Computed values

Task: estimate the r2SCAN meta-GGA result for CeIrH4 (C2/c).
Answer: nearest neighbours (Ir–H) 1.66 Å and nearest neighbours (Ce–H) 2.52 Å

Q: What does r2SCAN+rVV10 give for Cr<sub>5</sub>LiTe<sub>8</sub> (F-43m)?
A: The nearest neighbours (Cr–Te) is 2.64 Å and the nearest neighbours (Li–Te) is 2.66 Å.

Q: What does r2SCAN+rVV10 give for Hg2NbF6 (P-31m)?
A: The nearest neighbours (Nb–F) is 1.91 Å and the nearest neighbours (Hg–Hg) is 2.83 Å.

Task: estimate the r2SCAN meta-GGA result for AgAlPdPt (P4mm).
Answer: nearest neighbours (Pt–Al) 2.57 Å, nearest neighbours (Pd–Al) 2.58 Å and nearest neighbours (Pd–Ag) 2.88 Å

Q: What does r2SCAN meta-GGA give for NiTiVS4 (Cm)?
A: The nearest neighbours (Ni–S) is 2.35 Å, the nearest neighbours (Ti–S) is 2.35 Å and the nearest neighbours (V–S) is 2.38 Å.

Task: estimate the r2SCAN meta-GGA result for ZrTiAuIn (P4mm).
Answer: nearest neighbours (Ti–Au) 2.83 Å, nearest neighbours (Zr–Au) 2.99 Å and nearest neighbours (Ti–In) 3.03 Å

Q: What does r2SCAN+rVV10 give for CuInSrTe<sub>3</sub> (P2<sub>1</sub>/m)?
A: The nearest neighbours (Cu–Te) is 2.58 Å, the nearest neighbours (In–Te) is 2.88 Å and the nearest neighbours (Sr–Te) is 3.34 Å.

Task: estimate the r2SCAN meta-GGA result for PdAgAuIn (F-43m).
Answer: nearest neighbours (Ag–Au) 2.83 Å, nearest neighbours (Pd–Ag) 2.83 Å and nearest neighbours (Pd–In) 2.83 Å